First-principles data

When an O vacancy near the Al2O3/As-terminated In0.5Ga0.5As(001) interface (5.2 Å into the amorphous Al2O3 from interface 2, the lower As-terminated (001) face of In0.5Ga0.5As against Al2O3, at a site bonded to 3 Al) is calculated with TASK (remark: one site in one model; shallow levels aren't counted), the stable charge state q for EF anywhere in the In0.5Ga0.5As band gap is 0.00 e.